First-principles data

With DFT-r2SCAN, we obtain for AlIrHf [Cmcm] a compression modulus of 188 GPa.

Calculations on Al$_3$Zr$_5$N [P6$_3$/mcm] with DFT-r2SCAN yield a compression modulus of 120 GPa.